carbon (Fd-3m), Be on a lattice site adjacent to O on a lattice site (BeC–OC), charge +1, spin 1/2, about Cs symmetry, nucleus: C with 4 C at 1.53 to 1.56 Å, 2.42 Å from the atom with the most spin, mean of 2 alike by DD-PBE0 on HSE06 geometries => isotropic ¹³C hyperfine coupling a 14.3 MHz, axial ¹³C hyperfine coupling b (A∥ = a + 2b) 5.04 MHz, net spin on the atom (in its Voronoi cell) 0.035 electrons
4H-silicon carbide (P6$_{3}$mc), substitutional vanadium on the Si site adjacent to a H interstitial, 4H polytype, charge +1, spin 1/2, on the quasi-cubic site of Si, about C1 symmetry, nucleus: C with 3 Si at 1.87 to 1.88 Å and 1 V at 1.92 Å, 1.92 Å from the atom with the most spin by r²SCAN on HSE06 geometries (remark: in a test radical the isotropic part was over 25% off the all-electron value) => isotropic ¹³C hyperfine coupling a -12.8 MHz, axial ¹³C hyperfine coupling b (A∥ = a + 2b) 2.16 MHz